Calculated properties

AsPO₄ (P2₁/m) / r²SCAN+rVV10 / effective mass of electrons: 1.80 m0
C12H24N2O2 (P21/c) / r²SCAN+rVV10 / effective mass of electrons: 2.10 m0
DyFeO₃ orthoferrite / r²SCAN+U / effective mass of electrons: 3.70 m0
V(C₄O₄)F·2H₂O (P2₁/c) / r²SCAN+U+rVV10 / effective mass of electrons: 35.00 m0
ThS2Cl2 (C2/m) / r²SCAN+rVV10 / effective mass of electrons: 1.30 m0
Ag₅BiS₄ (Immm) / r²SCAN / effective mass of electrons: 0.34 m0
BaPdHfSe₃ (Cmcm) / r²SCAN / effective mass of electrons: 0.57 m0
Cs2ZnSiS4 (Fddd) / r²SCAN+rVV10 / effective mass of electrons: 0.81 m0
YTiF₆ (Immm) / r²SCAN+U / effective mass of electrons: 3.90 m0
TlMoOI₄ (C2) / r²SCAN+U+rVV10 / effective mass of electrons: 3.70 m0
Tl2PbAuBr6 (P-1) / r²SCAN+rVV10 / effective mass of electrons: 1.30 m0
BaSb2B4O12 (C2/c) / r²SCAN / effective mass of electrons: 0.71 m0
NaLi₃GeO₄ (I4₁/a) / r²SCAN / effective mass of electrons: 0.52 m0
Sn(OH)Cl (C2/m) / r²SCAN+rVV10 / effective mass of electrons: 0.42 m0
RbIrTeO₆ (P312) / r²SCAN / effective mass of electrons: 35.00 m0
Cd₂ZnSe₂S (Cmc2₁) / r²SCAN+rVV10 / effective mass of electrons: 0.14 m0
alpha-AgVO₃ / r²SCAN / effective mass of electrons: 2.70 m0
C₁₄H₂₆MnO₂₀S₂ (P-1) / r²SCAN+U+rVV10 / effective mass of electrons: 4.40 m0
C₁₁H₁₄Cl₃NO₃ (P2₁) / r²SCAN+rVV10 / effective mass of electrons: 7.80 m0
Cu₆IO₈Br (Fm-3m) / r²SCAN / effective mass of electrons: 3.00 m0
NaAsP₂O₈ (C2/m) / r²SCAN / effective mass of electrons: 1.40 m0
Na2Lu(CO3)(PO4) (P21/m) / r²SCAN / effective mass of electrons: 0.58 m0
BaHgSnS₄ (Pnn2) / r²SCAN+rVV10 / effective mass of electrons: 0.40 m0
ZnMnTeO₆ (P-31c) / r²SCAN+U / effective mass of electrons: 2.60 m0